formula & space group & functional & result \\
\hline
orthorhombic Al$_{2}$MgSc & No. 63 & r2SCAN & computed band gap 0.00 eV \\
rhombohedral PuTl$_{6}$O$_{12}$ & No. 148 & r2SCAN & formation energy -1.15 eV per atom \\